Computed values

MACE-MPA-0 (machine-learned potential) gives Ni2GaS3 in Cc a volume of 17.6 Å³/atom.